Computed values

clean (0001) surface of cobalt, O atom (in ClMoO2; bonded to Mo, and to 2 Co of the surface) of the adsorbed product of the step MoO2Cl2 → MoO2Cl* + Cl*, adsorbed at a surface density of 1.19 × 10¹⁴ per cm² / r²SCAN+rVV10 (remark: the product may have lower forms) / interatomic distance between bonded O and Mo atoms 1.84 Å / shortest O–Co bond length to the surface 2.05 Å / maximum bond length r_max(O–Co_surf) 2.10 Å / height h above the top non-H atom of the adsorbate-free slab 1.7 Å